Simulation summary

Ag substituted on the Al site at the (211) twin boundary in CuAl₂ (θ phase), segregant areal density 1.36 nm^-2
functional: RPBE
remark: not checked against measurements; may include another fault beside the boundary
E_seg (best site, relative to the matching site in bulk CuAl₂, negative if bound): -0.34 eV